DFT results

TaNb2W2 (Cmcm), single rubidium impurity atom; DFT (r2SCAN); solution enthalpy ΔH_sol of rubidium 7.40 eV; Rb solution enthalpy at saturation 7.40 eV; misfit volume of Rb 10.3 Å³